Calculations on Cd substituting for Sn in ScAgSn [P63mc] (1 in 12) with GGA-PBEsol yield an electronic DOS in a window of about ±0.4 eV centered on the Fermi energy of 0.380 states/eV per atom.

Calculations on monoclinic ordered Zr0.5Ti0.5Se0.5Te1.5 [Pm] with HSE06+D3(BJ) (remark: doubtful: the average over energy may be far from the value at the Fermi level itself, and can even change the other way) yield an electronic DOS in a window of about ±0.4 eV centered on the Fermi energy of 0.222 states/eV per atom.

Calculations on Mg7InCu2Ga2 [I212121] (far pair) with r2SCAN+rVV10 yield an electronic DOS in a window of about ±0.4 eV centered on the Fermi energy of 0.348 states/eV per atom.

Calculations on a neutral vacancy on the scandium sublattice (VSc) (site 3 of 3) in tetragonal GaRu4Sc5 [P4/mmm] (40-atom cell) with r2SCAN+rVV10 yield an electronic DOS in a window of about ±0.4 eV centered on the Fermi energy of 0.686 states/eV per atom.

Calculations on a neutral vacancy on the cobalt sublattice (VCo) (site 2 of 2) in tetragonal Al4CuCo3 [P4/mmm] (32-atom cell) with HSEsol yield an electronic DOS in a window of about ±0.4 eV centered on the Fermi energy of 0.234 states/eV per atom.

With HISS, we obtain for substitutional chlorine on the oxygen site (ClO) (next to 4 Ga) in cubic Ga5CuO8 [F-43m] (1 in 16) an electronic DOS in a window of about ±0.4 eV centered on the Fermi energy of 0.010 states/eV per atom, a total spin moment per cell of 1 μB and a highest spin moment of any atom of 0.288 μB.

Calculations on Cl substituting for C (site 3 of 3) in CrZrTaC3 [Imm2] (1 in 15) with GGA-PBEsol yield an electronic DOS in a window of about ±0.4 eV centered on the Fermi energy of 0.419 states/eV per atom, a spin polarization near E_F of 22.95 %, a total spin moment per cell of 7.496 μB and a highest spin moment of any atom of 1.832 μB.

With r2SCAN+D3(BJ)+SOC, we obtain for substitutional bismuth on the antimony site (BiSb) in hexagonal ordered ScAs0.5Sb0.5 [P63/mmc] (1 in 8) (remark: doubtful) an electronic DOS in a window of about ±0.4 eV centered on the Fermi energy of 0.217 states/eV per atom.